Computed values

When a (001)-oriented surface of rock-salt CaSe in Fm-3m, cubic (14.7-Å-thick slab) is calculated with DFT (PBE), the ionization potential (IP) is 4.80 eV.

We ran r2SCAN meta-GGA on a 2D slab of W2MoS3Te3 (remark: doubtful) and found that its EA is 4.74 eV.